Computed values

We ran rev-vdW-DF2 on the elementary step *CH$_{3}$C(O)CHC(CH$_{2}$)O → *CH$_{2}$C(O)CHC(CH$_{2}$)O + *H over Sc/Si-terminated ScSi(010) (lattice parameters ordered c < a < b) and found that its C-H distance in the transition state (breaking bond) is 1.70 Å, its magnitude of the transition state's imaginary frequency (rigid slab) is 924 cm-1, its net Bader charge on the adsorbate in the transition state is -2.08 e and its zero-point correction to the forward barrier is -0.19 eV.
When the reaction cyclo[CCH(O)CHCHCH]* + O* → cyclo[C(O)CCHCHCH]* + OH* on Cu(111) is calculated with rev-vdW-DF2, the C-H distance in the transition state (breaking bond) is 1.28 Å, the H-O distance in the transition state (forming bond) is 1.38 Å, the magnitude of the transition state's imaginary frequency (rigid slab) is 950 cm-1, the net Bader charge on the adsorbate in the transition state is -1.70 e and the zero-point correction to the forward barrier is -0.15 eV.
We ran rev-vdW-DF2 on the elementary step CH$_{2}$C(O)CHCHCHCH* + O* → CH$_{2}$C(O)CHCHCHC* + OH* on Pt(111) and found that its C-H distance in the transition state (breaking bond) is 1.36 Å, its H-O distance in the transition state (forming bond) is 1.28 Å, its magnitude of the transition state's imaginary frequency (rigid slab) is 1517 cm-1, its net Bader charge on the adsorbate in the transition state is -0.82 e and its zero-point correction to the forward barrier is -0.14 eV.
We ran rev-vdW-DF2 on conversion of adsorbed Mo((CH$_{3}$)$_{3}$CN)2(N(CH$_{3}$)$_{2}$)2 into Mo((CH$_{3}$)$_{3}$CN)2(CH$_{3}$NCH$_{2}$)(N(CH$_{3}$)$_{2}$)* plus adsorbed H on Mo(321), CO precoverage 5.4 nm⁻² (lateral cell area: 1.67 nm²) (remark: the barrier may be far too high, as the path may not begin at the reactant's lowest pose) and found that its C-H distance in the transition state (breaking bond) is 1.56 Å, its magnitude of the transition state's imaginary frequency (rigid slab) is 947 cm-1, its net Bader charge on the adsorbate in the transition state is -1.84 e and its zero-point correction to the forward barrier is -0.19 eV.
When the reaction Ru(CH2CHCHCH2)(PhEt)* → Ru(CH2CHCHCH)(PhEt)* + H* on Ru(10-15) precovered with 5.9 O per nm² (1.69 nm² cell, PhEt: ethylbenzene) is calculated with rev-vdW-DF2 (remark: the layer rearranges into a higher form than its reference, and a lower one may exist; the search may have missed a lower arrangement of the layer), the C-H distance in the transition state (breaking bond) is 1.46 Å, the magnitude of the transition state's imaginary frequency (rigid slab) is 723 cm-1, the net Bader charge on the adsorbate in the transition state is -0.29 e and the zero-point correction to the forward barrier is -0.16 eV.
When the reaction Ir(CH2CHCHCH2)(Cp)* → Ir(cyclo[CCHCHCHCH])(CH2CHCHCH2)* + H* on Ir(211) precovered with 7.7 CO per nm² (lateral cell area: 1.82 nm²) is calculated with rev-vdW-DF2, the C-H distance in the transition state (breaking bond) is 1.47 Å, the magnitude of the transition state's imaginary frequency (rigid slab) is 1137 cm-1, the net Bader charge on the adsorbate in the transition state is 0.28 e and the zero-point correction to the forward barrier is -0.23 eV.
When cleavage of H from cyclo[CH$_{2}$CH$_{2}$CH$_{2}$CH$_{2}$CH$_{2}$]*, yielding cyclo[CH$_{2}$CH$_{2}$CH$_{2}$CH$_{2}$CH]* and H*, on the (101) facet of Al/Cu-terminated θ-CuAl$_{2}$ is calculated with rev-vdW-DF2, the C-H distance in the transition state (breaking bond) is 1.68 Å, the magnitude of the transition state's imaginary frequency (rigid slab) is 809 cm-1, the net Bader charge on the adsorbate in the transition state is -0.58 e and the zero-point correction to the forward barrier is -0.18 eV.
We ran rev-vdW-DF2 on the reaction Ni(CH2CHCH2)2* → Ni(CH2CHCH2)(CH2CHCH)* + H* on Al-terminated Ni2Al3(10-11) and found that its C-H distance in the transition state (breaking bond) is 1.60 Å, its magnitude of the transition state's imaginary frequency (rigid slab) is 1039 cm-1, its net Bader charge on the adsorbate in the transition state is -3.47 e and its zero-point correction to the forward barrier is -0.18 eV.
We ran rev-vdW-DF2 on the reaction Mo(N(CH3)2)4* → Mo(CH3NCH2)(N(CH3)2)3* + H* on Si-terminated tetragonal MoSi2(112) precovered with 4.8 CH3 per nm² (lateral cell area: 1.65 nm²) (remark: the barrier may be too high, as the path starts above the reactants' lowest state) and found that its C-H distance in the transition state (breaking bond) is 1.53 Å, its magnitude of the transition state's imaginary frequency (rigid slab) is 1183 cm-1, its net Bader charge on the adsorbate in the transition state is -0.14 e and its zero-point correction to the forward barrier is -0.16 eV.
We ran rev-vdW-DF2 on the reaction Ru(Me-amd)* → Ru(CH3NC(CH3)NCH2)* + H* on Al/Ru-terminated RuAl(110) (Me-amd: N,N'-dimethylacetamidinate) and found that its C-H distance in the transition state (breaking bond) is 1.46 Å, its magnitude of the transition state's imaginary frequency (rigid slab) is 807 cm-1, its net Bader charge on the adsorbate in the transition state is -1.12 e and its zero-point correction to the forward barrier is -0.15 eV.
We ran rev-vdW-DF2 on the reaction Rh(acac)(cod)* + O* → Rh(CH3C(O)CHC(CH2)O)(cod)* + OH* on Rh(111) precovered with 5.1 O per nm² (1.57 nm² cell, acac: acetylacetonate, cod: 1,5-cyclooctadiene) and found that its C-H distance in the transition state (breaking bond) is 1.42 Å, its H-O distance in the transition state (forming bond) is 1.18 Å, its magnitude of the transition state's imaginary frequency (rigid slab) is 1119 cm-1, its net Bader charge on the adsorbate in the transition state is -0.60 e and its zero-point correction to the forward barrier is -0.14 eV.
We ran rev-vdW-DF2 on the reaction CoCp(CO)2* → Co(cyclo[CCHCHCHCH])(CO)2* + H* on Si-terminated CoSi2(111) precovered with 5.4 CH3 per nm² (1.49 nm² cell) (remark: the surface itself rearranges) and found that its C-H distance in the transition state (breaking bond) is 1.48 Å, its magnitude of the transition state's imaginary frequency (rigid slab) is 1096 cm-1, its net Bader charge on the adsorbate in the transition state is -1.08 e and its zero-point correction to the forward barrier is -0.20 eV.